Computed values

Within r²SCAN, interstitial ruthenium (Ru_i) in YAl3N4 (yttrium aluminum nitride) (space group Cm, No. 8) (ordered phase of the alloy) (remark: the guest may have taken a host atom's site) is found to have a distance from the Ru atom to its nearest neighbour, N (charge +1) of 1.94 Å.